Crystal	Space group	System	Method	Remark	Result
tetragonal In2Sc3N5	I4/mmm, tetragonal	-	GGA-PBE	-	lowest optical phonon at the zone centre (negative if imaginary) 93.88 cm⁻¹
rhombohedral ReCl6	R-3, rhombohedral	-3% strain applied along the [0001] axis	LDA	doubtful	volume 21 Å³/atom